## Ca2Ag3AuGe2S4Se4 (#3)
r²SCAN results
average electron effective mass: 0.38 m_e